Calculated properties

Crystal, Symmetry, Case, Theory, Remark, net magnetic moment μ [μ_B/atom]
NiCdF4, -, "(010) thin film, t_film ≈ 10 Å, surface ∥ parent {110}_tet", HSE06, -, 0.33
Rb2MnHgCl6, R-3, -, PBEsol, not the ground state, 0.50
Pt2MnSe6, C2/m, "2D sheet, 1-layer slab", PBEsol+U+SOC, -, 0.33
CuPd2Fe, P4/mmm, "(1 1 0)-oriented surface, thickness t = 5.8 Å", r2SCAN, -, 0.96
Mn2WTa3, -, "(101) thin film, ~12 Å slab cut parallel to the {310} planes of the cubic parent structure", HSE06, -, 0.35
MnW2Ti, -, "(110) thin film, about 9 Å thick, with niobium in place of the outermost titanium", r2SCAN, -, 0.33
RuCoV2, P4/mmm, -, HSE06, -, 0.76
IrZn7Cr, Imm2, -, LDA, -, 0.31